Simulation summary

orthorhombic Ir₂CoNiO₆ [Pmn2₁, No. 31] by r2SCAN+U => density 9.70 g/cm³, DOS(E_F) 0.334 per eV per atom